Simulation summary

DFT-r2SCAN gives a Zn atom (bonded to 3 O; to 4 O without the defect; 1.89 Å from the defect) at an O vacancy with one H 3.4 Å away (charge -1; as H on metal; the missing O was bonded to 4 Zn; the metals nearest to the vacant site are In at 1.8 Å, Zn at 1.9 Å, Zn at 1.9 Å, Zn at 2.7 Å and Zn at 3.1 Å) in a-InZnO (In:Zn = 1:3) (remark: such values missed their lab check; a learned potential made the glass; it may ionize in a larger cell; metals trap two of the electrons, and in HSE06 such forms are almost never as stable as charge +1) a zinc-67 quadrupolar coupling C_Q of 27.1 MHz and an EFG tensor asymmetry of 0.45. DFT-r2SCAN gives a near-interface In vacancy at Al2O3 on In-terminated InP(001) (1.2 Å into the InP from interface 1, the upper cation-terminated (001) face of InP against Al2O3, at a site bonded to 2 O + 2 P) (remark: one site in one model; the defect moves or rebonds away from this site; includes a wider rearrangement of the stack; not converged with the cell's size; the same calculation in HSE06 missed its lab check) an effective correlation energy U (negative for negative-U behavior), charge state 0 of -0.24 eV. TASK on r²SCAN geometries predicts that Ti-doped GaN (P63mc, 6.25% of Ga sites substituted, 2.7×10²¹ cm⁻³) (periodic array of neutral dopants, at the undoped r2SCAN lattice, site symmetry m, no spin-orbit coupling) (remark: not checked against measurements; another form is close in energy, and other methods may prefer it; dopant states pin the Fermi level, so the carrier count is an estimate) has a centre energy of the second-lowest majority-spin Ti d band in the conduction band relative to Ev of 4.15 eV, a bottom of the second-lowest majority-spin Ti d level in the conduction band above the valence band edge of 3.88 eV, a top of the second-lowest majority-spin Ti d level in the conduction band above the valence band edge of 4.32 eV, a fractional occupancy of the second-lowest Ti d-derived level in the conduction band, majority spin of 0.0 % and a Ti character of the second-lowest majority-spin Ti d resonance in the conduction band of 82 %. DFT-PBEsol gives a 2D triangular Co_6 cluster adsorbed on the (0001) facet of Co in P6_3/mmc, hexagonal (unreconstructed, one layer high on the crystal's own sites, 6×6 cell, bounded by A steps (square microfacets)) an E_vac − EF of 4.7 eV. harmonic transition-state theory on rev-vdW-DF2 gives the reaction MoCp2* → Mo(Cp)* + (Cp)* on Si-terminated Mo3Si(110) (remark: this method missed its lab check on barriers; an adsorbate's ring lies on the surface, and has nearly left its metal) a decadic logarithm of the forward rate coefficient in s⁻¹ at 200 °C of 10.3, a decadic logarithm of the forward rate coefficient in s⁻¹ at 300 °C of 10.8 and a decadic logarithm of the forward rate coefficient in s⁻¹ at 400 °C of 11.2. r²SCAN+rVV10 gives Sb on Zn's site in MgZnSe2 in P-4m2 (an ordered alloy) a minimum Sb–Se interatomic distance in charge state 0 of 2.72 Å, a Sb dopant offset from the lattice site at q = 0 of 0.80 Å, a minimum Sb–Se interatomic distance in charge state -1 of 2.76 Å and a Sb dopant offset from the lattice site at q = -1 of 0.94 Å. DFT-HSE06 predicts that a Cu–Mg defect pair (Cu_i–Mg_Si) in α-quartz SiO2 in P3_221, trigonal (charge +2, spin 3/2, about C1 symmetry, nucleus: O with 1 Si at 1.62 Å, 1 Mg at 1.91 Å and 1 Cu at 1.92 Å, 3.24 Å from the atom with the most spin) has a ¹⁷O A_iso of -16.1 MHz, an electron–nuclear dipolar coupling constant T for ¹⁷O (A∥ = A_iso + 2T) of -5.21 MHz, a Voronoi atomic spin population ρ of 0.094 electrons, a PAW-sphere s spin population of the atom of 0.006 electrons and an integrated p spin density inside the atomic PAW sphere of 0.081 electrons. LAK on r²SCAN geometries gives InN (P63mc) with Te on 1.39% of the N sites (4.5×10²⁰ cm⁻³) (periodic array of neutral dopants, at the undoped r2SCAN lattice, no spin-orbit coupling) (remark: the same calculation in HSE06 missed its lab check) a rigid-band blue shift of the absorption edge of the undoped host at the same electron density of 1.280 eV, an optical mass for the same number of electrons added to the frozen bands of the undoped host of 0.325 m_e and a bare plasma energy for the same number of electrons in the rigid bands of the undoped host of 1.37 eV. r²SCAN+rVV10 gives antipolar orthorhombic (Pbca) Hf0.5Zr0.5O2 with Eu on 18.8% of the cation sites and compensating vacancies on 4.69% of the O sites (stress-free, one quasi-random Hf13Zr13Eu6O61 cell) (remark: the antipolar phase is strongly distorted; a more distorted form of the stress-free antipolar phase is lower) an effective coordination number (ECN) of Eu of 7.0, a d_mean(Eu), bond length of 2.345 Å, an effective coordination number (ECN) of Hf of 6.5, a d_mean(Hf), bond length of 2.130 Å, an effective coordination number (ECN) of Zr of 6.5 and a d_mean(Zr), bond length of 2.141 Å. r²SCAN on HSE06 geometries predicts that S on a lattice site (S_Si) in diamond cubic Si in Fd-3m, cubic (charge +1, spin 1/2, about Td symmetry, nucleus: S with 4 Si at 2.44 Å, part of the defect, 2.44 Å from the atom with the most spin) (remark: the isotropic part lacks core polarization) has an isotropic ³³S hyperfine constant of 310 MHz and a b(³³S) [A∥ = a + 2b] of 0.00 MHz. r²SCAN+rVV10 predicts that a single Ga adatom on Ag(111) (remark: this method missed its lab check on barriers) has an Ed (hopping, easiest direction) of 0.052 eV. r²SCAN+rVV10 predicts that an isolated W adatom on Cu(100) covered with 0.25 ML of S (remark: this method missed its lab check on metal adatoms; the added element's arrangement is assumed; one such structure, met by chance) has an adsorption energy referenced to the free atom, for the incorporated or reconstructed state of -5.185 eV. r²SCAN+rVV10 + transition-state theory with a kT/h prefactor gives an ordinary Si-Si bond in the interfacial region of SiO2 on relaxed Si0.25Ge0.75(001) (0.7 Å into the Si0.25Ge0.75 from interface 2, total charge 0, reaction: Si-Si + NH3 → Si-NH2 + H-Si) (remark: one path at one site in one model; an end point may not be fully relaxed; not checked against measurements) a common logarithm of the zero-point-corrected back-reaction rate in s⁻¹ at 125 °C of -12.9 and a common logarithm of the zero-point-corrected back-reaction rate in s⁻¹ at 400 °C of -2.1. DFT-r2SCAN gives an O–Hf defect pair (O_i–Hf_Ga) in beta-Ga2O3 in C2/m, monoclinic (charge -1, on the Ga site with 6 O at 1.94 to 2.07 Å, atom: O with 2 Ga at 1.91 to 1.92 Å, 1 Hf at 2.04 Å and 4 O at 2.28 to 2.47 Å, part of the defect) a ground-state partial charge on oxygen from Bader analysis of -1.27 e. PBE0-D3(BJ)/SMD//B3LYP-D4 predicts that the aqueous oxidation of the Ge-Si bond of Ge(OH)3-SiH3 (a cluster model of SiGe) by H2O2 with HCl (3 further explicit waters, etchant at 1 mol/L, its parts already together, multistep oxidation) (remark: this method missed its lab check) has a Gibbs free energy change from the separated reactants to the product complex at 25 °C of -425.9 kJ mol⁻¹. DFT-HSE06 gives Si on Al's site next to Ti on Al's site in wurtzite AlN in P63mc (in its lowest form at each charge) (remark: not checked against measurements) a charge-state transition level (0/-) referenced to the VBM of 5.52 eV, a pressure coefficient of ε(0/-1) − EV of 13 meV/GPa and a pressure coefficient of the (0/-1) transition level relative to the conduction band, as depth below the CBM of 31 meV/GPa. DFT-r2SCAN gives interstitial O near the interface of amorphous HfO2 on amorphous InGaZn4O7 (1.6 Å into the amorphous HfO2 from interface 2, bonded to 1 O at charge +2, bonded to 1 Hf + 1 In + 2 Zn at charge -2) (remark: one site in one model; a metastable level in HSE06; the defect moves or rebonds away from this site; its depth differs with its charge; the same calculation in HSE06 missed its lab check) an ε(0/-1) − E_VBM, a-InGaZn4O7 of 1.32 eV. ωB97M-V/SMD//B3LYP-D4 with no outer waters gives the aqueous conversion of [Ca(NO3)(OH)(H2O)5] (distorted pentagonal bipyramidal, singlet, ligand bound by 1 O) to [Ca(NO3)(OH)(H2O)6] (dodecahedral, singlet, ligand bound by 1 O) (balanced by liquid water; ligand, in any protonation state: nitrate) (remark: not checked against measurements) a standard Gibbs energy change (ΔG°, 25 °C) of 21.0 kJ mol⁻¹. r²SCAN+rVV10 gives a top Al atom (originally bonded to 6 F) carrying 3 NMe2 (the surface has 3 F fewer) on α-AlF3(01-12) at its sixfold site (1.92 nm² cell) a Bader charge of the Al atom of 2.53 e, a total Bader charge on the ligands of -2.34 e, a displacement of the Al atom toward the vacuum of 2.00 Å, a minimum bond length of the Al atom to the surface of 1.80 Å and a Nb(Al–surface), remaining of 1. a collision-limit estimate on CCSD(T)//PBE0-D3(BJ) predicts that the gas-phase reaction Ti(SiH3)(OMe)3 → Ti(OMe)3 + SiH3 (remark: not checked against measurements) has an upper-bound log10 k(p→∞) at 200 °C, with k in s⁻¹ of -4.0, an upper-bound log10 k(p→∞) at 300 °C, with k in s⁻¹ of 0.0 and an upper-bound log10 k(p→∞) at 400 °C, with k in s⁻¹ of 2.8. HSE06-D3(BJ)//r²SCAN+rVV10 gives the etch reaction ZnCl2(s) + 2 pyridine(g) → ZnCl2(py)2(g) (py = pyridine) of ZnCl2(s) in Pna21 (remark: only r2SCAN+rVV10 has a lab check's verdict) an overall reaction energy, normalized per atom removed of -0.47 eV. r²SCAN+rVV10 gives the reaction O-H* + (O)2Zr(C5H5)(NMe2)* → (O)3Zr(C5H5)* + HNMe2 (later ligand exchange; following O-H* + ZrCp(NMe2)3 → O-Zr(C5H5)(NMe2)2* + HNMe2 and then O-H* + O-Zr(C5H5)(NMe2)2* → (O)2Zr(C5H5)(NMe2)* + HNMe2; the grafted Zr is bonded to three O of the surface) on hydroxylated α-phase Al2O3(0001) at 15.3 bridging OH per nm² (1.37 nm² cell) (remark: this method missed its lab check on barriers; a higher saddle may lie on the way; the proton has already passed before the step; the saddle may be that of another motion; the starting fragment isn't quite the equation's) an activation energy Ea of 0.81 eV, an E(TS) − E(adsorbed products) of 0.09 eV and an effective barrier with desorption included (largest climb from any state to a later one along the reaction path) of 1.17 eV. DFT-r2SCAN gives N on O's site next to Ta on Hf's site in HfO2 in Pca21 (in its lowest form at each charge) (remark: not checked against measurements) a trace of the relaxation volume tensor for q = -1, EF at the VBM of 1.8 Å³ and a relaxation volume ΔV_rel of the -1 charge state, Fermi energy at the conduction band edge of 0.0 Å³. r²SCAN+rVV10 predicts that the reaction Mg-O + NH3 → Mg-NH2 + H-O of one molecule with one Mg-O bond in vitreous CaMgSi2O6 (at one 1.96 Å bond picked as typical, with the attacked Mg bonded to 4 O, and the leaving O to 1 Si, 1 Mg and 1 Ca at angles of 104° and 127° to the bond) (remark: a learned potential made the glass; other bonds change too; the attacked bond doesn't fully break) has a zero-point energy (ZPE) contribution to the transition state energy, referenced to the isolated molecule and the empty glass of 0.06 eV and a change in zero-point energy on reaction (from the free molecule and the empty glass) of 0.08 eV. PBEsol ΔSCF on r²SCAN+rVV10 geometries gives a C atom (bonded to 2 C and N) of intact adsorbed aniline on fluorinated ZnO(10-10) (wurtzite) with F at 11.9 per nm² (coverage 0.75 per nm²) (remark: not checked against measurements; the surface is metastable, as it has a lower form; a bond of the surface opens) a ΔEB(C 1s) relative to C bound to N and 2 C in aniline(g) of 0.75 eV. binary-encounter-Bethe (BEB) theory on G0W0 levels//ωB97X-D3(BJ) gives gaseous Ag(O2CH) (name: (formato)silver) (remark: not checked against measurements) a Maxwell-averaged electron ionisation rate coefficient ⟨σv⟩ at Te = 2 eV of 2.4e-16 m³/s, a Maxwell-averaged electron ionisation rate coefficient ⟨σv⟩ at Te = 3 eV of 2.1e-15 m³/s, a Maxwell-averaged electron ionisation rate coefficient ⟨σv⟩ at Te = 5 eV of 1.4e-14 m³/s and a Maxwell-averaged electron ionisation rate coefficient ⟨σv⟩ at Te = 10 eV of 7.3e-14 m³/s. ωB97M-V/SMD//B3LYP-D4 gives the second transition state for Cd–S bond cleavage in Cd(OH)(H2O)2-SH (CdS cluster model) by HBr in aqueous solution (3 further explicit waters, etchant at 1 mol/L, its parts already together, a path on which the metal first binds the new group; at this point: Cd-S breaks) a Wiberg bond index (WBI) for the Cd-S bond to the departing group of 0.06, an IAO charge on the central Cd atom of 1.50 e and a charge of the departing S atom in the intrinsic atomic orbital basis of -0.80 e. LC-ωPBE-D3(BJ)/SMD//B3LYP-D4 gives F⁻-induced Ge-Ge bond breaking in Ge(GeH3)(OH)2-GeH3 (a germanium cluster model) in water (2 further explicit waters, etchant at 1 mol/L, associative path) (remark: this method missed its lab check; ωB97M-V's barriers for Ge and SiGe are far above those from measured etch rates) a Gibbs free energy barrier at 25 °C (largest rise from the reactants or any preceding minimum) of 119.0 kJ mol⁻¹ and a log10 k (Eyring, per bond, k in s⁻¹, 25 °C, 1 M etchant) of -8.0. r²SCAN molecular dynamics gives the recoil ejection of As from the surface of bare GaAs(110) slab (kick 50° from the outward normal at a random open azimuth to the As atom, which has 3 As-Ga bonds to the surface and is outermost, 1.35 nm² cell at 0 K, one trajectory after a recoil of 10.06 eV) a maximum force opposing ejection of the As atom of 2.16 eV/Å, an upward displacement of the As atom at maximum force of 1.32 Å, an ejection angle from the surface normal as the As clears the surface of 60 degrees, a parallel kinetic energy E∥ of As on clearing the surface of 1.97 eV, an Ek(slab) when the As gets clear of the surface of 1.24 eV and a largest displacement of any substrate atom when the arsenic atom breaks free of the surface of 1.78 Å. rev-vdW-DF2 predicts that SiH2Cl adsorbed on Si-terminated C54-TiSi2(111) precovered with 3.9 (Cp) per nm² (1.82 nm² cell) (remark: the layer has a lower arrangement that the search missed) has a net atoms-in-molecules (AIM) charge of the adsorbate of -0.36 e, a work function shift upon adsorption of -0.14 eV and a harmonic ν_max of the adsorbate of 2142 cm-1. r²SCAN + T-matrix gives a Na atom occupying a B lattice site (Na_B) in c-BP (charge +1, 1 unpaired electron, Na relaxed off the site) (remark: not checked against measurements; leaves out scattering by the defect's spin or reorientation; rough, as its spin state depends on the k-points; rough, as an atom is too loosely held to be harmonic; its structure depends on the supercell's size) a lowest frequency of resonant phonon scattering, identified from phase shifts, sharp or broad of 1.4 THz. r²SCAN+rVV10 gives the removal of one surface atom as NbF5(g) on F adsorbed on clean Nb(110), coverage 19.6 nm⁻² (0.92 nm² cell) (remark: not checked against measurements; a rebuilt layer, which a real surface needn't reach; an upper bound) a removal energy at the easiest site found, with any ligands taken from the surface of 0.79 eV.